Calculated properties

| compound | space group | system | method | remark | result |
|---|---|---|---|---|---|
| ordered InSe0.75S0.25 | R3m, rhombohedral | biaxial ε_∥ = -0.8%, (0001) plane | PBE+D3(BJ) | doubtful | energy relative to the unstrained structure 0.865 meV atom⁻¹ |
| CsRbTeI6 | F-43m, cubic | ε_[001] = +3%, uniaxial | PBEsol | - | energy relative to the unstrained structure 1.333 meV atom⁻¹; uniaxial stress (tension positive) 0.351 GPa |
| Fe3Co4Ni5 | P2/m, monoclinic | strained +4.5% in shear between [001] and [010] | MACE-MPA-0 (machine-learned potential) | - | energy relative to the unstrained structure 9.402 meV atom⁻¹; shear component of the stress tensor 5.977 GPa |
| PbTiO3 | P4mm | +3.6% biaxial strain in the (001) plane, other dimensions held | LDA | - | energy relative to the unstrained structure 33.59 meV atom⁻¹; half-trace of the in-plane stress tensor (compression negative) 11.70 GPa |